Calculated properties

Within DFT (LDA), a neutral indium vacancy in Ag2In2GeO6 (space group C2/m) (33-atom host supercell) (remark: doubtful) is found to have a total spin moment per cell of 0.000 μB and a maximum site-projected spin moment of 0.000 μB.

Germanium at the oxygen position (next to 4 Ca) in calcium pyrotantalate (space group Fd-3m) (1/28 substitution) was studied in DFT-PBEsol, where its total spin moment per cell equals 2.026 μB and its maximum site-projected spin moment equals 0.793 μB.

A neutral tin vacancy in ordered MgSn0.5Si0.5N2 (space group P2221) (32-atom host supercell) was studied in DFT-r2SCAN (remark: doubtful: two programs disagree under PBEsol), where its total spin moment per cell equals 4 μB.

Within DFT-HSE06, Ga substituting for Fe in SrFe2OS2 (space group Pmmn) (12.5% Ga) (remark: not the ground state) is found to have a total spin moment per cell of 27 μB and a maximum site-projected spin moment of 3.404 μB.

Within MS-B86bl, Ni substituting for Ge in beta-Ge3N4 (space group P63/m) (4.17% Ni) is found to have a total spin moment per cell of 4 μB and a maximum site-projected spin moment of 1.834 μB.

Se substituting for Ru in B20 RuGe (space group P213) (1 in 16) was studied in BLYP, where its total spin moment per cell equals 0.001 μB and its maximum site-projected spin moment equals 0.002 μB.

Within HSE12, a neutral Se vacancy (site 3 of 4) in Nb2WReSe8 (space group Pmm2) (24-atom cell) is found to have a total spin moment per cell of 4 μB and a maximum site-projected spin moment of 0.654 μB.

Within r²SCAN+D3(BJ), antimony at the magnesium position in Rb3MgH5 (space group I4/mcm) (1/4 substitution) is found to have a total spin moment per cell of 1 μB and a maximum site-projected spin moment of 0.241 μB.

Within rev-vdW-DF2, boron at the germanium position in orthorhombic magnesium germanium nitride (1/8 substitution) is found to have a total spin moment per cell of 1 μB and a maximum site-projected spin moment of 0.278 μB.

Cadmium at the indium position in In2MnZr2S6 (space group C2/m) (1/6 substitution) was studied in DFT-PBEsol (remark: not the ground state), where its total spin moment per cell equals 14.07 μB and its maximum site-projected spin moment equals 4.072 μB.

Within AM05, magnesium at the sodium position in NaO3Cl (space group P213) (1/8 substitution) is found to have a total spin moment per cell of 0.996 μB and a maximum site-projected spin moment of 0.102 μB.

Niobium at the silver position in silver aluminum sulfide (space group P3m1) (1/9 substitution) was studied in BEEF-vdW, where its total spin moment per cell equals 3.987 μB and its maximum site-projected spin moment equals 1.950 μB.

Within DFT-PBEsol, manganese at the tantalum position in M-type lutetium tantalate (1/4 substitution) is found to have a total spin moment per cell of 2 μB and a maximum site-projected spin moment of 1.529 μB.

Within DFT (LDA), antimony at the sulfur position in ordered BeS0.5Se0.5 (space group I-42d) (1/8 substitution) (remark: doubtful) is found to have a total spin moment per cell of 0.333 μB and a maximum site-projected spin moment of 0.079 μB.

Aluminum at the lead position (8-fold site) in ordered Cs1.5Rb0.5CdPb (space group Pm) (1/8 substitution) was studied in DFT-PBEsol, where its total spin moment per cell equals 1 μB and its maximum site-projected spin moment equals 0.143 μB.

A neutral magnesium vacancy (6-fold site) in Mg4TiSiO8 (space group C2/m) (28-atom host supercell) was studied in DFT-r2SCAN, where its total spin moment per cell equals 2 μB and its maximum site-projected spin moment equals 0.508 μB.

Within MS1, Sb substituting for Ti in Hf2TiSiO8 (space group I-4m2) (1 in 4) is found to have a total spin moment per cell of 0.999 μB and a maximum site-projected spin moment of 0.209 μB.

A neutral La vacancy in LaVO4 (space group I41/a) (48-atom cell) was studied in DFT-PBEsol, where its total spin moment per cell equals 3 μB and its maximum site-projected spin moment equals 0.213 μB.

Nickel at the silver position in chalcopyrite silver aluminum telluride (1/8 substitution) was studied in DFT-r2SCAN, where its total spin moment per cell equals 1 μB and its maximum site-projected spin moment equals 0.866 μB.

A neutral In vacancy in Y2ScInN4 (space group Cmmm) (32-atom cell) was studied in DFT-PBEsol (remark: doubtful: the moment doesn't fit the electron count, so bands are partly filled on this k-mesh), where its total spin moment per cell equals 1.684 μB and its maximum site-projected spin moment equals 0.193 μB.

P substituting for S in CuBSSe (space group I212121) (1 in 8) was studied in DFT-PBEsol (remark: doubtful: the moment doesn't fit the electron count, so bands are partly filled on this k-mesh), where its total spin moment per cell equals 0.868 μB and its maximum site-projected spin moment equals 0.121 μB.

Within PBEsol+D3, aluminum at the zinc position in BaZn2B2O6 (space group P-1) (1/6 substitution) is found to have a total spin moment per cell of 1 μB and a maximum site-projected spin moment of 0.369 μB.

Within r²SCAN+rVV10, phosphorus at the selenium position (site 4 of 5) in ordered Hf0.8Zr0.2SSe (space group P3m1) (1/15 substitution) (remark: doubtful) is found to have a total spin moment per cell of 0.140 μB and a maximum site-projected spin moment of 0.033 μB.

Within DFT-PBEsol, gold at the tungsten position in alpha-tungsten trioxide (space group P4/ncc) (1/8 substitution) (remark: doubtful) is found to have a total spin moment per cell of 0.332 μB and a maximum site-projected spin moment of 0.045 μB.

Silver at the zinc position in LiNbO3-type zinc metagermanate (space group R3c) (1/14 substitution) was studied in r²SCAN+D3(BJ)-ATM, where its total spin moment per cell equals 1 μB and its maximum site-projected spin moment equals 0.439 μB.

Within TASK, a neutral K interstitial in KTiPSe5 (space group P-1) (32-atom cell) is found to have a total spin moment per cell of 1 μB and a maximum site-projected spin moment of 0.581 μB.

Titanium at the zinc position in sphalerite (zinc sulfide) (1/16 substitution) was studied in vdW-DF2, where its total spin moment per cell equals 1.927 μB and its maximum site-projected spin moment equals 1.421 μB.

A neutral cesium self-interstitial in CsPdO6I (space group P312) (27-atom host supercell) was studied in r²SCAN+rVV10, where its total spin moment per cell equals 1 μB and its maximum site-projected spin moment equals 0.281 μB.

A neutral hydrogen interstitial defect in rhombohedral boron nitride (50-atom host supercell) was studied in r²SCAN+rVV10, where its total spin moment per cell equals 1 μB and its maximum site-projected spin moment equals 0.049 μB.

Within DFT-PBEsol, P substituting for Te (5-fold site) in Ba2SnTe3 (space group P-1) (1 in 18) is found to have a total spin moment per cell of 1 μB and a maximum site-projected spin moment of 0.144 μB.

Tin at the gallium position in GeGa2O4 (space group Ama2) (1/12 substitution) was studied in DFT-PBEsol, where its total spin moment per cell equals 1 μB and its maximum site-projected spin moment equals 0.188 μB.

Within PBEsol+SOC, zinc at the cobalt position in CsCo2Se2 (space group I4/mmm) (with 10% zinc) (remark: doubtful: the result may owe much to the strain of another method's geometry) is found to have a total spin moment per cell of 19.67 μB, a maximum site-projected spin moment of 1.903 μB and a highest atom-resolved orbital moment mL in absolute value of 0.108 μB.